Within DFT-r2SCAN, the (102) facet of RbCd₄Bi₃ in P4/mmm is found to have a work function Φ of 3.72 eV.
The (112̄0) facet of Pd₅Al₆ in P3̄m1 was studied in DFT-r2SCAN, where its work function Φ equals 4.77 eV.
The (101) facet of Ir₂InB₂ in I4/mmm was studied in DFT-r2SCAN, where its work function Φ equals 4.74 eV.
The (001) surface of Ti5ON4 in Immm was studied in DFT-r2SCAN, where its work function Φ equals 2.23 eV.
The (321) facet of Sc₁₂Ni₆In in Im3̄ was studied in DFT-r2SCAN, where its work function Φ equals 3.57 eV.
Within DFT-r2SCAN, the (112) facet of ZrMoSi in Pnma is found to have a work function Φ of 4.15 eV.
The (122) facet of Fe₇Co₄Ga in P1̄ was studied in DFT-r2SCAN, where its work function Φ equals 4.83 eV.
Within r2SCAN+rVV10, the (110) surface of CaCuAl4 in Cmcm is found to have a work function Φ of 3.75 eV.